Calculated properties

1. a-HfO2/crystalline Zr3TiN4 interface, interfacial oxygen 7 nm⁻²: r²SCAN (remark: a learned potential made the glass) work function of the separated electrode 5.013 eV
2. a-ZrO2/largely disordered CdTa interface, interfacial oxygen 7 nm⁻²: r²SCAN (remark: a learned potential made the glass) work function of the separated electrode 4.650 eV
3. crystalline W3AlN4 on amorphous HfSiO4 with 2 O/nm² between them: r²SCAN (remark: a learned potential made the glass) work function of the separated electrode 5.113 eV, unrelaxed interfacial separation energy per unit area 1.408 J/m²
4. a-ZrO2/crystalline HfZrN2 interface, interfacial oxygen 7 nm⁻²: r²SCAN (remark: a learned potential made the glass) work function of the separated electrode 4.894 eV
5. a-HfSiO4/crystalline NbN interface, interfacial oxygen 2 nm⁻²: r²SCAN (remark: a learned potential made the glass) work function of the separated electrode 4.785 eV, unrelaxed interfacial separation energy per unit area 2.466 J/m²
6. a-ZrO2/La3Ru interface: r²SCAN (remark: a learned potential made the glass) work function of the separated electrode 2.701 eV
7. crystalline Os3Rh on amorphous HfSiO4 with 2 O/nm² between them: r²SCAN (remark: a learned potential made the glass) work function of the separated electrode 5.601 eV, unrelaxed interfacial separation energy per unit area 1.134 J/m²
8. a-Al2O3/TaW interface: r²SCAN (remark: a learned potential made the glass) work function of the separated electrode 4.098 eV, unrelaxed interfacial separation energy per unit area 2.914 J/m²
9. Ru3Ir on amorphous ZrO2: r²SCAN (remark: a learned potential made the glass) work function of the separated electrode 4.556 eV, unrelaxed interfacial separation energy per unit area 2.102 J/m²
10. a-ZrO2/crystalline Ta3W interface: r²SCAN (remark: a learned potential made the glass) work function of the separated electrode 3.810 eV, unrelaxed interfacial separation energy per unit area 3.443 J/m²
11. a-ZrO2/crystalline Lu interface: r²SCAN (remark: a learned potential made the glass) work function of the separated electrode 3.173 eV, unrelaxed interfacial separation energy per unit area 5.795 J/m²
12. a-Al2O3/Hf3Zr interface: r²SCAN (remark: a learned potential made the glass) work function of the separated electrode 3.448 eV, unrelaxed interfacial separation energy per unit area 4.262 J/m²
13. a-ZrO2/CoZn interface: r²SCAN (remark: a learned potential made the glass) work function of the separated electrode 4.045 eV, unrelaxed interfacial separation energy per unit area 1.064 J/m²
14. a-Al2O3/crystalline W3Nb interface, interfacial oxygen 7 nm⁻²: r²SCAN (remark: a learned potential made the glass) work function of the separated electrode 5.064 eV, unrelaxed interfacial separation energy per unit area 1.463 J/m²
15. a-HfO2/crystalline MoAlN2 interface, interfacial oxygen 4.5 nm⁻²: r²SCAN (remark: a learned potential made the glass) work function of the separated electrode 5.788 eV
16. a-ZrO2/crystalline ZrC interface, interfacial oxygen 2 nm⁻²: r²SCAN (remark: a learned potential made the glass) work function of the separated electrode 4.501 eV, unrelaxed interfacial separation energy per unit area 4.092 J/m²
17. crystalline HfZrC2 on amorphous ZrO2 with 7 O/nm² between them: r²SCAN (remark: a learned potential made the glass) work function of the separated electrode 5.160 eV
18. a-HfO2/largely disordered BaY interface, interfacial oxygen 7 nm⁻²: r²SCAN (remark: a learned potential made the glass) work function of the separated electrode 3.046 eV
19. a-HfSiO4/AlMn interface: r²SCAN (remark: a learned potential made the glass) work function of the separated electrode 4.203 eV, unrelaxed interfacial separation energy per unit area 0.851 J/m²
20. a-ZrO2/Nb3Ca interface: r²SCAN (remark: a learned potential made the glass) work function of the separated electrode 2.888 eV, unrelaxed interfacial separation energy per unit area 3.320 J/m²
21. Co3Ir on amorphous ZrO2: r²SCAN (remark: a learned potential made the glass) work function of the separated electrode 4.453 eV, unrelaxed interfacial separation energy per unit area 2.150 J/m²
22. a-HfSiO4/Ga3Ta interface: r²SCAN (remark: a learned potential made the glass) work function of the separated electrode 4.353 eV, unrelaxed interfacial separation energy per unit area 0.367 J/m²
23. a-Al2O3/crystalline Zr3AlC4 interface, interfacial oxygen 4.5 nm⁻²: r²SCAN (remark: a learned potential made the glass) work function of the separated electrode 4.369 eV
24. crystalline Hf3WN4 on amorphous HfO2 with 7 O/nm² between them: r²SCAN (remark: a learned potential made the glass) work function of the separated electrode 5.535 eV
25. a-ZrO2/crystalline MoNbC2 interface: r²SCAN (remark: a learned potential made the glass) work function of the separated electrode 3.891 eV, unrelaxed interfacial separation energy per unit area 1.443 J/m²
26. a-ZrO2/crystalline Cr interface, interfacial oxygen 7 nm⁻²: r²SCAN (remark: a learned potential made the glass) work function of the separated electrode 5.597 eV, unrelaxed interfacial separation energy per unit area 2.221 J/m²
27. a-ZrO2/crystalline MoWC2 interface, interfacial oxygen 2 nm⁻²: r²SCAN (remark: a learned potential made the glass) work function of the separated electrode 5.292 eV, unrelaxed interfacial separation energy per unit area 2.863 J/m²
28. a-Al2O3/crystalline Ru3Ti interface, interfacial oxygen 7 nm⁻²: r²SCAN (remark: a learned potential made the glass) work function of the separated electrode 5.001 eV, unrelaxed interfacial separation energy per unit area 2.363 J/m²
29. a-HfO2/Co3W interface: r²SCAN (remark: a learned potential made the glass) work function of the separated electrode 4.338 eV, unrelaxed interfacial separation energy per unit area 2.355 J/m²
30. a-Al2O3/largely disordered BeTl interface, interfacial oxygen 7 nm⁻²: r²SCAN (remark: a learned potential made the glass) work function of the separated electrode 4.308 eV
31. a-HfSiO4/Ni3Nb interface: r²SCAN (remark: a learned potential made the glass) work function of the separated electrode 4.312 eV, unrelaxed interfacial separation energy per unit area 1.258 J/m²
32. a-Al2O3/crystalline AgTa interface, interfacial oxygen 4.5 nm⁻²: r²SCAN (remark: a learned potential made the glass) work function of the separated electrode 4.586 eV, unrelaxed interfacial separation energy per unit area 2.268 J/m²